With GFN1-xTB (tight binding), we obtain for Pd a shear modulus (VRH average) of 12.65 GPa, an E_VRH of 36.91 GPa, a single-crystal elastic constant C11 of 154.9 GPa, a single-crystal elastic constant C12 of 147.1 GPa, a single-crystal elastic constant C44 of 26.29 GPa and a ν_VRH of 0.459. Measurements on it find a shear modulus of 43 GPa (polycrystal, 298 K, coarse-grained, ultrasonic), a Young's modulus of 113 GPa (polycrystal, 291 K, cast, static or longitudinal vibrations), a C11 of 227.1 GPa (single crystal, 300 K), a C12 of 176.04 GPa (fcc, single crystal, 300 K, adiabatic), a C44 of 72 GPa (cubic, single crystal, 298 K, adiabatic) and a Poisson's ratio of 0.39 (296 K, annealed).
With r2SCAN meta-GGA, we obtain for nickel nitride (Ni₄N) (Pm3̄m) (+1% biaxial strain in the (110) plane) a DOS near E_F (about ±0.2 eV) of 1.286 states/eV per atom, a spin polarization P close to the Fermi level of -65.70 % and a maximum local spin moment of 0.771 Bohr magnetons.
Calculations on Cu₂AsBr (P3m1) with optB88-vdW (remark: doubtful: it includes the strain energy of another functional's geometry) yield a heat of formation of -0.1 eV per atom.
Calculations on SnSi7 (P-43m) (+1.5% uniaxial strain along [110]) with PET-OMat-S (machine-learned potential) yield a strain energy of 1.751 meV/atom and a uniaxial normal stress (compression negative) of 1.788 GPa.